Ta6C5 [P3_112]; DFT-r2SCAN; ⟨q_Bader⟩(Ta) 1.69 e; ⟨q_Bader⟩(C) -2.03 e